Calculated properties

According to rev-vdW-DF2, AuAlS$_{2}$(001) (C2/c, monoclinic) (11.7 Å film) (remark: doubtful: it includes the strain energy of another functional's geometry) has a surface energy σ of 0.5 J/m^2.